Calculated properties

Task: estimate the PBE result for tetragonal Ru2CoPd (P4/mmm) (using the Fe2CoPd cell parameters) (remark: doubtful).
Answer: net spin moment 0.4 Bohr magnetons per atom

Q: What does PBE+rVV10L give for orthorhombic CdPb2CuO4 (Pmm2) (at a pressure of 6 GPa)?
A: The net spin moment is 0.0 Bohr magnetons per atom.

Q: What does LDA give for rock-salt MnS (at a pressure of 6 GPa) (remark: not the ground state; doubtful)?
A: The net spin moment is 2.0 Bohr magnetons per atom.

Q: What does r2SCAN give for Heusler MnRu2Si (Fm-3m) (under biaxial strain of -1.5% in the (001) plane)?
A: The net spin moment is 0.8 Bohr magnetons per atom.

Q: What does r2SCAN give for trigonal CrMnPAs (P3m1)?
A: The net spin moment is 1.3 Bohr magnetons per atom.

Task: estimate the PBE result for monoclinic Fe2PtNi (P2/m) (under biaxial strain of -0.75% in the (001) plane).
Answer: net spin moment 1.6 Bohr magnetons per atom

Task: estimate the PBEsol result for NaMnP (P4/nmm) (-0.5% biaxial strain in the (100) plane).
Answer: net spin moment 0.4 Bohr magnetons per atom

Q: What does PBE give for orthorhombic VWO5 (Pmm2) (under biaxial strain of +1.5% in the (001) plane)?
A: The net spin moment is 0.1 Bohr magnetons per atom.